Simulation summary

According to HISS, Mo substituting for Hf (next to 6 C) in HfZrCN [P3m1] (1 in 8) has a DOS within ~0.4 eV of E$_F$ of 0.237 states/eV per atom.